Q: What does DFT-HSE06 give for a random alloy of CdSn0.1Si0.9P2 in I-42d?
A: The calculated band gap Eg is 1.96 eV.

Task: estimate the DFT-HSE06 result for a random alloy of Ga₀.₉₃₈Mo₀.₀₆₂N in P6₃mc.
Answer: calculated band gap Eg 1.24 eV

Task: estimate the DFT-HSE06 result for a random alloy of ZnSn0.75Si0.25P2 in I-42d.
Answer: calculated band gap Eg 1.94 eV

Task: estimate the DFT-HSE06 result for a random alloy of Cu₂ZnSn₀.₃₇₅Ge₀.₆₂₅S₄ in Pmn2₁.
Answer: calculated band gap Eg 1.54 eV

Q: What does DFT-HSE06 give for a random alloy of TeS (6.7% S) in P3₁21?
A: The calculated band gap Eg is 0.69 eV.

Q: What does DFT-HSE06 give for a random alloy of ScNb0.35Ta0.65O4 in P2/c?
A: The calculated band gap Eg is 5.37 eV.

Task: estimate the DFT-HSE06 result for a random alloy of Cu₀.₂₅Ag₀.₇₅CrSe₂ in R3m.
Answer: calculated band gap Eg 1.05 eV

Q: What does DFT-r2SCAN give for intermetallic Mg₂Pt₅Ga in Pbam?
A: The calculated band gap Eg is 0.00 eV.

Q: What does DFT-r2SCAN give for monoclinic AlNbO₄ in C2/m?
A: The calculated band gap Eg is 4.04 eV.

Q: What does DFT-r2SCAN give for O₁₄PW₄ in P2₁2₁2₁?
A: The calculated band gap Eg is 0.00 eV.

Q: What does DFT-HSE06 give for a random alloy of Ba0.75Sr1.25SiO4 in Pnma?
A: The calculated band gap Eg is 6.30 eV.

Q: What does DFT-HSE06 give for a random alloy of Ni₁.₅Co₁.₅V₂O₈ in Cmce?
A: The calculated band gap Eg is 3.38 eV.

Q: What does DFT-HSE06 give for a random alloy of Pb₀.₆₂₂Zn₀.₃₇₈Se in Fm3̄m (remark: The cell didn't keep the structure that is given, since its atoms moved up to 1.2 Å from their sites, so its values are those of a distorted form)?
A: The calculated band gap Eg is 1.72 eV.

Task: estimate the DFT-r2SCAN result for α'-O₄SiSr₂ in Pnma.
Answer: calculated band gap Eg 5.33 eV

Q: What does DFT-HSE06 give for a random alloy of Cu₀.₃₇₅Ag₀.₆₂₅AlTe₂ in I4̄2d?
A: The calculated band gap Eg is 2.13 eV.

Task: estimate the DFT-HSE06 result for a random alloy of CuIn₀.₇₅B₀.₂₅Se₂ in I4̄2d.
Answer: calculated band gap Eg 1.06 eV

Task: estimate the DFT-r2SCAN result for Nb₃AlC₂ (niobium aluminum carbide) in P6₃/mmc.
Answer: calculated band gap Eg 0.00 eV

Task: estimate the DFT-HSE06 result for a random alloy of LuNi₀.₂₅Co₀.₇₅O₃ in Pnma.
Answer: calculated band gap Eg 1.16 eV

Q: What does DFT-HSE06 give for a random alloy of Cu0.875Ag0.125AlSe2 in I-42d?
A: The calculated band gap Eg is 2.25 eV.

Q: What does DFT-HSE06 give for a random alloy of (Al₀.₉₃₇₅Y₀.₀₆₂₅)₂O₃ in R3̄c?
A: The calculated band gap Eg is 7.48 eV.

Q: What does DFT-HSE06 give for a random alloy of (Sr₀.₆₅Ca₀.₃₅)₂CuO₃ in Immm?
A: The calculated band gap Eg is 3.17 eV.

Q: What does DFT-HSE06 give for a random alloy of Cu₃Sb₀.₂₅As₀.₇₅S₄ in I4̄2m?
A: The calculated band gap Eg is 0.65 eV.

Task: estimate the DFT-r2SCAN result for Gd3CuO6 in P-1.
Answer: calculated band gap Eg 0.98 eV

Q: What does DFT-HSE06 give for a random alloy of CuIn₀.₁Sc₀.₉O₂ in R3̄m?
A: The calculated band gap Eg is 3.62 eV.